Simulation summary

crystal, space group, theory, G [GPa], elastic modulus (E) [GPa]
CsPt5PbTe2, Cmmm, r²SCAN, 14, 39
Zr2W3Re intermetallic, R-3m, r²SCAN, 96, 254
zirconium monogermanide (ZrGe), Fm-3m, r²SCAN, 53, 138
Ca2 Hf1 O10 Ta2 Tl2, P21/c, r²SCAN, 35, 86
Li2Pd2In intermetallic, P-3m1, r2SCAN+rVV10, 17, 45
Ag1 Ba1 Cd1 F3 S3 Sr2, P-4m2, r²SCAN, 30, 76
RbKSn2O3 (rubidium potassium tin oxide), R-3m, r2SCAN+rVV10, 24, 58
tetragonal yttrium disilicide, -, r²SCAN, 20, 56
lithium nickel vanadate (LiNiVO4), P4122, r2SCAN+U, 73, 185
Cs6Br7, P2/m, r2SCAN+rVV10, 8, 21
MgTi2ON2, P4/nmm, r²SCAN, 173, 417
H1 Na7 O4, R3m, r2SCAN+rVV10, 23, 59
Ag2Au3Sc5O10 (silver gold scandium oxide), Cmcm, r²SCAN, 44, 120
HfZr3Sn4O12 (hafnium zirconium tin oxide), P1, r²SCAN, 51, 119
CsMoReO7 (cesium molybdenum rhenium oxide), Cmc21, r2SCAN+U+rVV10, 16, 43
ScZrTi6N8 (scandium zirconium titanium nitride), Fm-3m, r²SCAN, 186, 455
Hf4 Li1 Na1 S12 Sc2, Cm, r²SCAN, 20, 50
Mg3In4, Cmmm, r2SCAN+rVV10, 17, 45
ditantalum carbide (Ta2C), P63/mmc, r²SCAN, 141, 357
LaBeB5 (lanthanum beryllium boride), P4mm, r2SCAN+rVV10, 98, 242
Sr4Sn2RuO10, P21/c, r²SCAN, 65, 171
YBiO4 (yttrium bismuth oxide), P2/c, r2SCAN+rVV10, 37, 103
Ni9Be3Si4 (nickel beryllium silicide), P4/mmm, r²SCAN, 63, 171
CaPt8Zn23, P4/mmm, PBEsol, 50, 134
Ti35N36, P3m1, PBEsol, 195, 481
As2 Te2 W1, P3m1, r2SCAN+rVV10, 21, 53
NaTiSe4, P21/c, r²SCAN, 12, 31
Bi3 S6 Sb1, Pmc21, r2SCAN+rVV10, 17, 44
Hf2VMoSi2 (hafnium vanadium molybdenum silicide), P-4m2, r²SCAN, 58, 157
K1 N7 P4, Pnma, r²SCAN, 90, 219
CaAl2ThO6 (calcium aluminum thorium oxide), Pmc21, r²SCAN, 119, 296
lithium orthomolybdate (Li2MoO4), Fd-3m, r2SCAN+U, 39, 100